HSE06 gives a H interstitial paired with Mg at the Al position (H$_{\mathrm{i}}$–Mg$_{\mathrm{Al}}$) in theta-Al$_2$O$_3$ (space group C2/m, monoclinic) (charge +1, spin 1/2, on the Al site with 6 O at a mean 1.93 Å, about C1 symmetry, nucleus: Al with 6 O at 1.87 to 1.98 Å, 1.98 Å from the atom with the most spin) (remark: HSE06, which gave the structure, may spread the hole too far) a ²⁷Al C$_Q$ of 5.10 MHz, an EFG asymmetry parameter η of 0.18, a ∫(ρ↑ − ρ↓) dV over the atom's Voronoi cell of -0.007 electrons, an atomic s spin population ρ$_s$ (PAW sphere) of -0.002 electrons, a site-projected net spin of p character (PAW sphere) of -0.003 electrons and a N$_d$↑ − N$_d$↓ in the atom's PAW sphere of -0.002 electrons. HSE06 gives C at the N position paired with B at the Al position (C$_{\mathrm{N}}$–B$_{\mathrm{Al}}$) in AlN (charge 0, spin 1/2, about C1 symmetry, nucleus: Al with 3 N at 1.87 to 1.91 Å and 1 C at 2.02 Å, 2.02 Å from the atom with the most spin) a ²⁷Al C$_Q$ of 4.02 MHz, an EFG asymmetry parameter η of 0.22, a ∫(ρ↑ − ρ↓) dV over the atom's Voronoi cell of 0.028 electrons, an atomic s spin population ρ$_s$ (PAW sphere) of 0.001 electrons, a site-projected net spin of p character (PAW sphere) of 0.010 electrons and a N$_d$↑ − N$_d$↓ in the atom's PAW sphere of 0.007 electrons.